With rev-vdW-DF2, we obtain for an ordered monolayer of the sulfonic acid C10H5F17O3S (R-SO3H → RSO3* + ½ H2, R = 1H,1H,2H,2H-perfluorodecyl) on pristine Cu(111) (3.04 molecules per nm², 1 per cell) (remark: this kind of calculation missed its lab check; such tilts were far too large) a chain tilt θt away from the perpendicular to the surface of 42 deg.
With rev-vdW-DF2, we obtain for an ordered monolayer of the amine C18H39N (R-NH2 → RNH2*, R = octadecyl) on bare (100) surface of TiN (3.74 molecules per nm², 1 per cell) (remark: this kind of calculation missed its lab check; such tilts were far too large) a chain tilt θt away from the perpendicular to the surface of 51 deg.
Calculations on an ordered monolayer of the phosphonic acid C4H11O3P (R-PO(OH)2 → RPO3H* + H*, R = butyl, H* on a surface anion) on bare Cu2O(111) (3.23 molecules per nm², 1 per cell) with rev-vdW-DF2 (remark: this kind of calculation missed its lab check; such tilts were far too large; a non-stoichiometric surface may be more stable; includes a rearrangement of the surface) yield a chain tilt θt away from the perpendicular to the surface of 57 deg.
With rev-vdW-DF2, we obtain for an ordered monolayer of the amine C12H27N (R-NH2 → RNH2*, R = dodecyl) on pristine Co(0001) (3.81 molecules per nm², 1 per cell) (remark: this kind of calculation missed its lab check; such tilts were far too large) a chain tilt θt away from the perpendicular to the surface of 52 deg.
With rev-vdW-DF2, we obtain for an ordered monolayer of the phosphonic acid C12H11O3P (R-PO(OH)2 → RPO3H* + H*, R = biphenyl-4-yl, H* on a surface anion) on bare (-111)-oriented monoclinic HfO2 surface (2.29 molecules per nm², 1 per cell) (remark: this kind of calculation missed its lab check; such tilts were far too large) a chain tilt θt away from the perpendicular to the surface of 57 deg.
With rev-vdW-DF2, we obtain for an ordered monolayer of the amine C10H6F17N (R-NH2 → RNH2*, R = 1H,1H,2H,2H-perfluorodecyl) on bare W(110) (2.36 molecules per nm², 1 per cell) (remark: this kind of calculation missed its lab check; such tilts were far too large) a chain tilt θt away from the perpendicular to the surface of 56 deg.